With DFT (LDA), we obtain for Zn4SSeTe2 (space group Amm2) an enthalpy of formation of -0.54 eV atom⁻¹.

Calculations on Ti<sub>2</sub>FeIr<sub>2</sub>PdAl<sub>2</sub> (space group #115) with MACE-MPA-0 (machine-learned potential) yield an enthalpy of formation of -0.81 eV atom⁻¹.

Calculations on AcRhH<sub>6</sub> (space group #166) with PET-OMat-S+D3(BJ) (machine-learned potential) yield an enthalpy of formation of -0.52 eV atom⁻¹.

With MACE-MPA-0+D3(BJ) (machine-learned potential), we obtain for Cu₂Ga₂SeSTe₂ (space group C2) an enthalpy of formation of -0.36 eV atom⁻¹.